We ran DFT-HSE06 on Al2PSb in Pmn21 and found that its theoretical bandgap is 1.11 eV. We ran DFT-HSE06 on BaAg$_{4}$Zn$_{4}$(101) in #87 (d$_{slab}$ = 8.1 Å) (remark: doubtful: it includes the strain energy of another functional's geometry) and found that its γ$_{surf}$ is 0.75 J/m². We ran DFT-HSE06 on Ta$_{8}$Mo(110) in #139 (d$_{slab}$ = 13.9 Å) and found that its theoretical bandgap is 0.00 eV. We ran DFT-PBEsol on a zinc substitutional on iron (Zn$_{Fe}$) (next to 2 Fe and 10 Mn) in Mn$_{13}$Fe$_{3}$ in #38 (sublattice concentration 1/6) (remark: doubtful: two programs disagree under PBEsol) and found that its DOS near E$_{F}$ (about ±0.4 eV) is 1.175 states/eV per atom, its near-E$_{F}$ spin polarization is -3.59 %, its cell spin magnetic moment is 2.861 Bohr magnetons and its largest atomic spin magnetic moment is 1.593 Bohr magnetons. When Ti substituting for Mo (site 2 of 3) in NbVMo6 in P4/mmm (1 in 24) is calculated with vdW-DF-cx, the DOS near E$_{F}$ (about ±0.4 eV) is 0.603 states/eV per atom. When epsilon1-tricopper germanide in #59 is calculated with optB88-vdW, the DOS near E$_{F}$ (about ±0.4 eV) is 0.255 states/eV per atom. When a 2D form of In$_{8}$Te$_{3}$Se$_{3}$S$_{2}$ is calculated with r²SCAN+D3(BJ) (remark: doubtful: it includes the strain energy of another functional's geometry), the mixing energy relative to isostructural In$_{4}$Se$_{3}$S and In$_{4}$Te$_{3}$S sheets is -0.117 meV atom⁻¹. We ran r²SCAN+rVV10 on AgRh3Pt5 in Fmm2 (remark: doubtful: it includes the strain energy of another functional's geometry) and found that its formation energy per atom is 0.05 eV atom⁻¹. When neutral helium at an interstitial site (He$_{i}$) in Ca$_{2}$CoNiN$_{2}$ in #47 (supercell of 24 atoms) is calculated with DFT-HSE06 (remark: doubtful), the cell spin magnetic moment is 4 Bohr magnetons and the largest atomic spin magnetic moment is 1.947 Bohr magnetons. We ran DFT-r2SCAN on InAl$_{3}$N$_{2}$As$_{2}$(11$\bar{2}$0) in #156 (d$_{slab}$ = 5.5 Å) and found that its electron affinity (EA) is 4.42 eV. We ran SevenNet-l3i5 (machine-learned potential) on Cs2TlMnCl6 in Fm-3m (remark: without LO-TO splitting) and found that its ω$_{max}$(Γ) is 262 cm^-1. We ran DFT-r2SCAN on an arsenic substitutional on sulfur (As$_{S}$) (5-fold site) in Na$_{2}$GeS$_{3}$ in #14 (sublattice concentration 1/12) and found that its energy of substitution is 2.52 eV. When a neutral Cs vacancy (7-fold site) in Cs2NaVO4 in P21/m (32-atom cell) is calculated with DFT-PBEsol (remark: doubtful), the cell spin magnetic moment is 0.054 Bohr magnetons and the largest atomic spin magnetic moment is 0.114 Bohr magnetons. Measurements on CaSeO4 (phase not stated) find a formation enthalpy of -265.25 kcal/mol (298 K). We ran DFT-PBEsol on monazite-type calcium selenate in #14 and found that its formation energy per atom is -1.72 eV atom⁻¹. When SnGe$_{2}$Se$_{2}$Te(110) in #36 (d$_{slab}$ = 5.7 Å) is calculated with HSEsol, the theoretical minimum vertical band gap is 1.716 eV. When a neutral copper-on-scandium antisite defect (Cu$_{Sc}$) in ScCu$_{4}$Al in #216 (vs. pure elements, 24 atoms/cell) is calculated with optB88-vdW (remark: doubtful: it includes the strain energy of another functional's geometry), the formation energy E$_{f}$ is 1.78 eV. We ran SevenNet-0 (machine-learned potential) on B substituting for C in Ti4ZnGeC2 in P-6m2 (1 in 8) and found that its energy of substitution is 1.37 eV. When Pb$_{2}$CdTe$_{3}$(10$\bar{1}$0) in #164 (d$_{slab}$ = 11.6 Å) is calculated with DFT-HSE06, the γ$_{surf}$ is 0.28 J/m². When the (110) surface of Pt3Ni5 in P4/mmm (5.6 Å film) is calculated with DFT-PBEsol, the average nearest-neighbour interatomic distance is 2.465 Å, the slab thickness between the outermost nuclei is 3.777 Å and the closest atom–atom distance is 2.367 Å. We ran PET-OMat-S (machine-learned potential) on tetragonal antiperovskite Cr$_{3}$NAs and found that its B$_{0}$ is 185 GPa. When IrNiCu$_{5}$ in #8 is calculated with r²SCAN+rVV10, the DOS near E$_{F}$ (about ±0.4 eV) is 0.659 states/eV per atom. We ran PBEsol+DMFT on Fe$_{11}$Si$_{5}$ in #221 and found that its maximum PM-phase persistent d-shell moment is 2.348 Bohr magnetons and its max. instantaneous d moment is 2.610 Bohr magnetons. When Al$_{2}$Se$_{2}$Te in #109 is calculated with B1WC, the theoretical bandgap is 3.39 eV. When a neutral gallium vacancy defect (Vac$_{Ga}$) (next to 10 Ga, 1 Sr and 3 Zn) in SrZn$_{3}$Ga$_{9}$ in #2 (supercell of 26 atoms) is calculated with DFT-PBEsol, the average displacement of first-nearest-neighbor atoms away from the defect site is -0.074 Å and the largest atomic shift in the host crystal is 0.259 Å.